DFT results

When CaLa3Ru (Pmmm) is calculated with r²SCAN, the average net Bader charge per Ca atom is 0.51 e, the average net Bader charge per La atom is 0.49 e and the average net Bader charge per Ru atom is -1.99 e.